Computed values

r2SCAN+D4 predicts that CuBS (space group R3m) (temperature: 300) has a max. principal κ<sub>L</sub> (300 K, BTE, r2SCAN) of 40.99 W/m·K, a r2SCAN-BTE orientationally averaged lattice thermal conductivity at 300 K in the isotopically pure limit of 38.17 W/m·K, a 4-phonon to total scattering rate ratio for heat-carrying modes (phonon BTE, r2SCAN, 300 K) of 20.5 %, a MFP below which phonons contribute 50% of κ<sub>lat</sub> at 300 K (r²SCAN, BTE) of 47.2 nm, a κ<sub>lat</sub> along the a axis at 300 K from the phonon Boltzmann equation in r2SCAN of 40.99 W/m·K and a κ<sub>lat</sub>,b (300 K, BTE, r2SCAN) of 40.99 W/m·K.
DFT (r2SCAN) predicts that Hf2(BO4)(PO4) (space group I-4m2) (temperature: 300, grain: 20) has a max. principal κ<sub>L</sub> (300 K, BTE, r2SCAN) of 20.95 W/m·K, a r2SCAN-BTE orientationally averaged lattice thermal conductivity at 300 K in the isotopically pure limit of 18.48 W/m·K, a 4-phonon to total scattering rate ratio for heat-carrying modes (phonon BTE, r2SCAN, 300 K) of 4.0 %, a MFP below which phonons contribute 50% of κ<sub>lat</sub> at 300 K (r²SCAN, BTE) of 95.0 nm, a κ<sub>lat</sub> along the a axis at 300 K from the phonon Boltzmann equation in r2SCAN of 17.07 W/m·K and a κ<sub>lat</sub>,b (300 K, BTE, r2SCAN) of 17.07 W/m·K.
DFT (r2SCAN) predicts that MgCd<sub>2</sub>ZnAs<sub>4</sub> (space group P2<sub>1</sub>) (temperature: 300) has a max. principal κ<sub>L</sub> (300 K, BTE, r2SCAN) of 1.75 W/m·K, a r2SCAN-BTE orientationally averaged lattice thermal conductivity at 300 K in the isotopically pure limit of 1.53 W/m·K, a 4-phonon to total scattering rate ratio for heat-carrying modes (phonon BTE, r2SCAN, 300 K) of 9.6 %, a MFP below which phonons contribute 50% of κ<sub>lat</sub> at 300 K (r²SCAN, BTE) of 75.2 nm, a κ<sub>lat</sub> along the a axis at 300 K from the phonon Boltzmann equation in r2SCAN of 1.34 W/m·K and a κ<sub>lat</sub>,b (300 K, BTE, r2SCAN) of 1.52 W/m·K.
DFT (r2SCAN) predicts that zinc-blende SiC (temperature: 300, grain: 20) has a max. principal κ<sub>L</sub> (300 K, BTE, r2SCAN) of 491.70 W/m·K, a r2SCAN-BTE orientationally averaged lattice thermal conductivity at 300 K in the isotopically pure limit of 571.94 W/m·K, a 4-phonon to total scattering rate ratio for heat-carrying modes (phonon BTE, r2SCAN, 300 K) of 1.4 %, a MFP below which phonons contribute 50% of κ<sub>lat</sub> at 300 K (r²SCAN, BTE) of 516.1 nm, a κ<sub>lat</sub> along the a axis at 300 K from the phonon Boltzmann equation in r2SCAN of 491.70 W/m·K and a κ<sub>lat</sub>,b (300 K, BTE, r2SCAN) of 491.70 W/m·K. As measured, it has a thermal conductivity of 5 W/(cm K) (3C, 298 K).
DFT (r2SCAN) gives CdGe<sub>8</sub>S (space group R3m) (temperature: 300) a max. principal κ<sub>L</sub> (300 K, BTE, r2SCAN) of 18.33 W/m·K, a r2SCAN-BTE orientationally averaged lattice thermal conductivity at 300 K in the isotopically pure limit of 16.15 W/m·K, a 4-phonon to total scattering rate ratio for heat-carrying modes (phonon BTE, r2SCAN, 300 K) of 11.7 %, a MFP below which phonons contribute 50% of κ<sub>lat</sub> at 300 K (r²SCAN, BTE) of 66.8 nm, a κ<sub>lat</sub> along the a axis at 300 K from the phonon Boltzmann equation in r2SCAN of 18.33 W/m·K and a κ<sub>lat</sub>,b (300 K, BTE, r2SCAN) of 18.33 W/m·K.
DFT (r2SCAN) gives PaCoGe (space group Pnma) a max. principal κ<sub>L</sub> (300 K, BTE, r2SCAN) of 4.62 W/m·K.
DFT (r2SCAN) gives ZnBe<sub>4</sub>Se<sub>5</sub> (space group R3m) (temperature: 300, grain: 20) a max. principal κ<sub>L</sub> (300 K, BTE, r2SCAN) of 31.51 W/m·K, a r2SCAN-BTE orientationally averaged lattice thermal conductivity at 300 K in the isotopically pure limit of 32.13 W/m·K, a 4-phonon to total scattering rate ratio for heat-carrying modes (phonon BTE, r2SCAN, 300 K) of 8.5 %, a MFP below which phonons contribute 50% of κ<sub>lat</sub> at 300 K (r²SCAN, BTE) of 66.8 nm, a κ<sub>lat</sub> along the a axis at 300 K from the phonon Boltzmann equation in r2SCAN of 31.51 W/m·K and a κ<sub>lat</sub>,b (300 K, BTE, r2SCAN) of 31.51 W/m·K.
DFT (r2SCAN) gives LiAlW<sub>2</sub>Si<sub>3</sub>N<sub>8</sub> (space group P6<sub>3</sub>/mmc) a max. principal κ<sub>L</sub> (300 K, BTE, r2SCAN) of 97.76 W/m·K.